DFT results

[r2SCAN+rVV10] Ge4AsTe5 (Immm): magnetization M = 0.00 μ_B/atom
[r2SCAN+rVV10] RbAgSe₄ (No. 19): magnetization M = 0.00 μ_B/atom